DFT-r2SCAN run on Mo(Zr) Σ3 (112)/[1-10] symmetric tilt grain boundary, bcc Mo host with Zr at the boundary, segregation site: most open Mo, boundary area per solute atom = 0.73 nm² (remark: this method missed its lab check) finished: segregation energy ΔE_seg from a bulk Mo substitutional site (negative if bound) = -0.06 eV